crystal; symmetry; method; formation energy per atom [eV atom⁻¹]; lab value
Ag2SiS3; Cmc21; r2SCAN; -0.5; -
chalcopyrite CuGaSe2; -; r2SCAN; -0.6; formation enthalpy -316.6 kJ/mol
KBiSe2; R-3m; r²SCAN+rVV10; -0.9; -